Calculations on the gas-phase reaction Si2H6 → SiH3SiH + H2 with r²SCAN+rVV10//PBE0-D3(BJ) (remark: not checked against measurements) yield a reaction enthalpy at 298 K of 247.1 kJ/mol.
With HSE06 ΔSCF on r²SCAN+rVV10 geometries, we obtain for a C atom (bonded to H, 2 C and Mg; one of 7 alike) of intact adsorbed MgCp2 on NH₂- and H-passivated Si(100)-2×1 (one of each per dimer, NH₂ lining one side of the row and H the other) (adsorbed at an areal density of 0.85/nm²) (remark: its lab check passed, but had no case like this; partly dissociated, with a bond stretched by over 18%) a core-level C 1s binding energy (from the vacuum level of the adsorbate-free surface, calibrated to one measured line) of 287.65 eV.
With PBEsol + Landauer transport, we obtain for the fcc Rh Σ11[1-10](113) STGB (remark: the same calculation in r2SCAN missed its lab check) a specific resistance of 0.201 fΩ m², a mean electron reflection probability of 32.1 % and a Landauer conductance per area of 1.593 ×10¹⁵ S/m².
Calculations on the reaction Mo(NH2)I4* → Mo(NH)I4* + H* on Mo/N-terminated β-Mo2N(001) with harmonic transition-state theory on r²SCAN+rVV10//rev-vdW-DF2 (remark: the same calculation in rev-vdW-DF2 missed its lab check on barriers) yield a log10 of the forward rate constant in s⁻¹ (200 °C) of 1.4, a log10 of the forward rate constant in s⁻¹ (300 °C) of 3.5 and a log10 of the forward rate constant in s⁻¹ (400 °C) of 5.0.